## bare Mo(110), band of the Si-C stretch of CH3 bonded to Si (one mode per cell) at the reacting site after the step SiHMe3 → SiMe3* + H*, 1.1 nm² cell
rev-vdW-DF2 results
remark: the product may have lower forms
average length of the bonds undergoing the stretching vibration: 1.904 Å